DFT results

1. sarcopside-type Ni$_3$P$_2$O$_8$ (P2$_1$/c, monoclinic), +1% [010] uniaxial strain: LAK maximum spin magnetic moment on a single atom 1.740 μB
2. ordered Si$_{0.5}$Ge$_{0.5}$ (Pmma, orthorhombic), (001) biaxial strain, ε = -1%: Tersoff (force field) lowest q = 0 optical phonon frequency ν$_{opt}$ (minus sign if imaginary) 182.2 cm^-1
3. TiRuWN$_3$ (Pm, monoclinic), lattice fixed to that of TiTaWN$_3$: DFT (PBEsol) density of states within about 0.4 eV of the Fermi energy 0.456 states/eV per atom
4. Sn$_4$Ge$_3$Si$_5$ (Cm, monoclinic), (100) biaxial strain, ε = +1%: GFN1-xTB (tight binding) energy relative to the unstrained structure 1.347 meV atom⁻¹, average of the two in-plane principal stresses (tension taken as positive) 0.764 GPa